Computed values

bare W(110), reaction CH3S* → CH3* + S* at a full inhibitor layer of methanethiol (bound by MeSH → CH3S* + ½ H2; 8.1 per nm²), 1.48 nm² cell; r2SCAN+rVV10 (remark: other bonds change too); S-C distance at the transition state (a bond that the reaction breaks) 2.15 Å; lower bound on the transition state's imaginary frequency 382 cm-1; zero-point correction to the activation barrier -0.07 eV